First-principles data

Calculations on hexagonal WSi2 (space group P6222) (-3% biaxial strain in the (0001) plane) with HSE06 yield a calculated minimum direct band gap of 1.149 eV.
With PBEsol, we obtain for monoclinic In2AlGaN4 (space group Cm) (+1% biaxial strain in the (100) plane) a calculated minimum direct band gap of 0.744 eV.